DFT results

1. Co6Zn2CdSi3 [Cmmm, No. 65]: GGA-PBEsol volume per atom 11.3 Å³ per atom
2. CoCuAuNi2 [P4mm, No. 99], +1.6% biaxial strain in the (001) plane: r²SCAN volume per atom 12.3 Å³ per atom